Computed values

[r²SCAN] In5GaSe6, atomically thin sheet, under an in-plane biaxial strain of +1.5%: energy difference ΔE with respect to the unstrained lattice = 3.507 meV/atom, mean normal membrane stress (tension positive) = 1.102 N/m
[TPSS] In3NPAs (Cm), +1.6% uniaxial strain parallel to [001]: energy difference ΔE with respect to the unstrained lattice = 0.813 meV/atom, uniaxial stress (tension positive) = 0.819 GPa
[SevenNet-l3i5 (machine-learned potential)] InAlP2 (R3m), -2.4% uniaxial strain parallel to [11-20]: energy difference ΔE with respect to the unstrained lattice = 3.973 meV/atom, uniaxial stress (tension positive) = -2.243 GPa
[PET-OMat-S (machine-learned potential)] Na3Ag2Cl5 (C2/m), +0.75% uniaxial strain parallel to [001]: energy difference ΔE with respect to the unstrained lattice = 0.116 meV/atom, uniaxial stress (tension positive) = 0.223 GPa
[PBEsol] NbTi3O8 (C2/m), +2.4% biaxial (001) strain at constant perpendicular cell length: energy difference ΔE with respect to the unstrained lattice = 19.39 meV/atom, mean in-plane stress (negative in compression) = 11.58 GPa
[PET-OMat-S+D3(BJ) (machine-learned potential)] Pb3ZrTi2O9 (Pmm2), (100) biaxial strain, ε = -1.5%: energy difference ΔE with respect to the unstrained lattice = 3.371 meV/atom, mean in-plane stress (negative in compression) = -2.804 GPa
[PET-OMat-S (machine-learned potential)] CoNiGeSi (P21), (100) biaxial strain, ε = -0.5%: energy difference ΔE with respect to the unstrained lattice = 0.417 meV/atom, mean in-plane stress (negative in compression) = -1.157 GPa
[PBEsol] TiRuO3 (R3c), +1% uniaxial strain parallel to [0001]: energy difference ΔE with respect to the unstrained lattice = 0.584 meV/atom, uniaxial stress (tension positive) = 1.911 GPa